When MgS8Si2Zn3 [R-3m] is calculated with DFT-HSE06 (remark: doubtful: it includes the strain energy of another functional's geometry), the energy of mixing from Mg2SiS4 and Zn2SiS4 in the Fd-3m structure is 1.301 meV/atom.